[DFT-HSE06] Mg2SnGeO6 [R3]: calculated maximum bandgap in the neighbourhood of the Fermi energy = 4.939 eV, calculated HOMO-LUMO energy gap ΔE_HL = 4.939 eV